## IrRhCdIn (space group F-43m)
r2SCAN meta-GGA results
calculated band gap: 0.00 eV